Simulation summary

Task: estimate the PBEsol ΔSCF on r2SCAN+rVV10 geometries result for an O atom (in C4H8O; bonded to C, and to Si of the surface) of reacted butanal (turned into C5H11O (with CH3 from the slab, on Si)) on TMS-functionalized α-cristobalite SiO2(101) with 2.4 O-TMS and 2.4 OH per nm² (coverage 0.61 per nm²) (remark: not checked against measurements; one of several forms of this termination; other products may be lower).
Answer: core-level O 1s binding-energy shift (relative to O bonded to C in gaseous butanal) -1.73 eV